First-principles data

* orthorhombic Sr2Ge [Pnma], holes: HSE06+SOC absolute Seebeck coefficient S(T = 300 K) at doping level N = 1e+18 cm⁻³ 504 μV K⁻¹, absolute Seebeck coefficient S(T = 300 K) at doping level N = 1e+19 cm⁻³ 307 μV K⁻¹, absolute Seebeck coefficient S(T = 300 K) at doping level N = 1e+20 cm⁻³ 131 μV K⁻¹, absolute Seebeck coefficient S(T = 300 K) at doping level N = 1e+21 cm⁻³ 37 μV K⁻¹
* PtS2 [R-3m], electrons: HSE06+SOC absolute Seebeck coefficient S(T = 300 K) at doping level N = 1e+18 cm⁻³ -587 μV K⁻¹, absolute Seebeck coefficient S(T = 300 K) at doping level N = 1e+19 cm⁻³ -390 μV K⁻¹, absolute Seebeck coefficient S(T = 300 K) at doping level N = 1e+20 cm⁻³ -205 μV K⁻¹, absolute Seebeck coefficient S(T = 300 K) at doping level N = 1e+21 cm⁻³ -75 μV K⁻¹